DFT results

When a surface N atom (bonded to Si, and to Mo of the adsorbate; 1.1 Å above the adsorbate-free surface's top heavy atom) beside reacted MoF6 (split into F3Mo (on N) and 3 × F (on Si)) on pristine (0001) facet of β-phase Si3N4 (surface coverage 0.67 nm⁻²) is calculated with r²SCAN+rVV10 (remark: the surface is metastable, as it has a lower form; other products may be lower), the bonded N–Si distance is 1.81 Å and the N–Mo bond length to the adsorbate is 1.68 Å.